Calculated properties

Calculations on hexagonal NbRe2N2 (space group P63/mmc) (rich: N) with DFT-r2SCAN yield a surface energy of the lowest termination of the easiest face at the N-rich limit of 1.20 J/m² and a work function of the lowest termination of the easiest face at the N-rich limit of 6.38 eV.

With DFT-r2SCAN, we obtain for orthorhombic Al8Mo11ReN24 (space group Pmm2) a surface energy of the lowest termination of the easiest face at the N-rich limit of 2.02 J/m².

With DFT-r2SCAN, we obtain for rhombohedral Au2Ta12N11 (space group R-3m) a surface energy of the lowest termination of the easiest face at the N-rich limit of 0.74 J/m² and a work function of the lowest termination of the easiest face at the N-rich limit of 4.70 eV.

With DFT-r2SCAN, we obtain for orthorhombic Ti2TaRe5N12 (space group Amm2) (rich: N) a surface energy of the lowest termination of the easiest face at the N-rich limit of 1.65 J/m².

With DFT-r2SCAN, we obtain for Ti4GaN2 (space group Cmcm) a surface energy of the lowest termination of the easiest face at the N-rich limit of 1.82 J/m² and a work function of the lowest termination of the easiest face at the N-rich limit of 3.83 eV.

Calculations on trigonal Pt2Ti4N3 (space group P-3m1) (rich: N) with DFT-PBEsol yield a surface energy of the lowest termination of the easiest face at the N-rich limit of 1.28 J/m² and a work function of the lowest termination of the easiest face at the N-rich limit of 4.54 eV.

Calculations on trigonal Ti30WMo6N39 (space group P-31m) (rich: N) with DFT-PBEsol yield a surface energy of the lowest termination of the easiest face at the N-rich limit of 1.87 J/m² and a work function of the lowest termination of the easiest face at the N-rich limit of 7.45 eV.

Calculations on hexagonal ordered Hf0.75Zr0.25N (space group P63/mmc) with DFT-r2SCAN yield a surface energy of the lowest termination of the easiest face at the N-rich limit of 1.62 J/m² and a work function of the lowest termination of the easiest face at the N-rich limit of 3.97 eV.

Calculations on trigonal Zr8B5AsN4 (space group P-3m1) with DFT-r2SCAN yield a surface energy of the lowest termination of the easiest face at the N-rich limit of 1.48 J/m² and a work function of the lowest termination of the easiest face at the N-rich limit of 5.69 eV.

Calculations on ZrW3Re4N12 (space group C2/m) (rich: N) with DFT-PBEsol yield a surface energy of the lowest termination of the easiest face at the N-rich limit of 1.18 J/m² and a work function of the lowest termination of the easiest face at the N-rich limit of 7.44 eV.